Computed values

formula	symmetry	method	remark	enthalpy of formation [eV atom⁻¹]	measured
Hf1 Nb1 S8 Sn2	Cm	DFT-LDA	doubtful: it includes the strain energy of another functional's geometry	-0.91	-
KBBF (KBe2BO3F2)	-	SevenNet-l3i5 (machine-learned potential)	-	-2.87	-
Al2PAs	R3m	PET-MAD-S 1.6 (machine-learned potential)	-	-0.67	-
ordered NiGe0.375Si0.625	Pm	DFT (PBEsol)	-	-0.50	-
ordered Al0.8In0.2N	R-3m	DFT (PBE)	doubtful: it includes the strain energy of another functional's geometry	-0.85	-
As1 B2 N1	R3m	DFT-LDA	doubtful: it includes the strain energy of another functional's geometry	0.00	-
C5 Hf1 Ti3 W1	R3m	DFT (PBE)	doubtful: it includes the strain energy of another functional's geometry	-0.72	-
C1 Si1	P63/mmc	r2SCAN meta-GGA	-	0.50	C1 Si1 (phase not stated): formation enthalpy -65.3 kJ/mol (298 K, marked uncertain)
Nb1 Se5 Ta1	I4mm	SevenNet-l3i5 (machine-learned potential)	-	-0.30	-
NaCl-type BaTe	-	r2SCAN meta-GGA	-	-2.12	formation enthalpy -266 kJ/mol (NaCl type (B1), 298 K)
Ag1 Cu2 Ti1	F-43m	DFT (PBE)	-	0.06	-
Ir1 Ni1 Ru2 Si8	P2/m	DFT (PBEsol)	-	-0.43	-
N2 Si1 Zn1	R3m	PET-MAD-S 1.6 (machine-learned potential)	-	-0.69	-
ordered SnGe1.5Si0.5N4	C2/m	DFT (PBEsol)	-	-0.13	-
ordered ScCl1.5Br1.5	R3	DFT-LDA	-	-2.23	-
Fe4 N1	P-43m	DFT (PBEsol)	-	0.20	formation enthalpy -11.1 kJ/mol (cubic, 298 K)
O6 Pb2 Sn1 Zr1	I4/m	r2SCAN meta-GGA	-	-2.20	-
ordered Mg0.5Zn0.5WO4	P2	DFT (PBE)	doubtful: it includes the strain energy of another functional's geometry	-2.23	-
As3 Ga1 In2	I-4m2	PBEsol+D3	doubtful: it includes the strain energy of another functional's geometry	-0.22	-
ordered In0.4Al0.6P0.4As0.6	R3m	r2SCAN meta-GGA	-	-0.53	-
Ag1 Cd1 Li2	F-43m	rev-vdW-DF2	-	-0.23	-
Ge5 Sn2 Te7	C2/m	DFT (PBEsol)	-	-0.14	-
Na2LiGa3S3Se3	P31c	PBE+D3	doubtful: it includes the strain energy of another functional's geometry	-0.87	-
Al1 As1 Fe6 N2	I-42m	DFT (PBEsol)	-	-0.30	-